DFT results

P4 Sr3 (Fdd2, #43) by r2SCAN's bands fitted to HSE06's (with spin-orbit coupling) -> Eg of the adopted band structure in HSE06 with spin-orbit interaction 1.49 eV
Al1 Hf4 Os5 (P4/mmm, #123) by DFT (r2SCAN) -> spin polarization of the current (negative for minority spin) 0.00 %, lowest Drude plasma frequency in any crystal direction 3.19 eV, maximum plasma frequency over all directions 4.75 eV, ρ0λ 22.8 10⁻¹⁶ Ω m², resistivity times electron mean free path along the axis where the product is smallest 19.3 10⁻¹⁶ Ω m², ρλ along the worst axis 35.6 10⁻¹⁶ Ω m²
Ag1 As1 Cu2 Te4 (116) (I-4, #82) by r2SCAN+rVV10 -> surface energy 0.44 J/m2
Y2Zr3Si4 (P21/c) by DFT (r2SCAN) -> bulk modulus K 115 GPa